{"compound": "alpha-alumina", "space_group": "R-3c", "system": "vacancy–magnesium complex (Vac_O–Mg_Al), charge -1, atom: Mg with 5 O at 1.96 to 2.19 Å, part of the defect", "method": "HSE06 ΔSCF on r²SCAN geometries", "remark": "such values missed their lab check, which had only other elements; the frozen core may make Mg's shifts 10 to 20% too large", "ΔE_B(Mg 2p) relative to Mg_Al (q = -1) [eV]": -0.05}
{"compound": "rocksalt magnesium oxide", "system": "oxygen-site fluorine (F_O), charge +1, atom: Mg with 5 O at 2.01 to 2.08 Å and 1 F at 2.21 Å, 2.2 Å from the defect", "method": "HSE06 ΔSCF on r²SCAN geometries", "remark": "such values missed their lab check, which had only other elements; the frozen core may make Mg's shifts 10 to 20% too large", "change in magnesium 2p binding energy from its perfect-crystal value [eV]": 0.74}